DFT results

* TaNb2Au6 in R-3m, at 4 GPa: OFR2 average volume per atom 16.6 Å3/atom